First-principles data

PbBi$_{25}$MnThSe$_{18}$S$_{3}$ in P1, (001)-oriented surface | r²SCAN+rVV10 | non-dissociative H$_{2}$O adsorption energy E$_{ads}$ with the chosen functional: -0.71 eV
CuGeAsTe in C2/m, (001)-oriented surface | r²SCAN+rVV10 | non-dissociative H$_{2}$O adsorption energy E$_{ads}$ with the chosen functional: -0.26 eV